At the DFT (PBEsol) level, tetragonal HfMn2P2 (I4/mmm) shows a bulk modulus of 223 GPa.

At the PET-OMat-S (machine-learned potential) level, Au2MnGeSe4 (I-42m) shows a formation enthalpy of -0.2 eV/atom.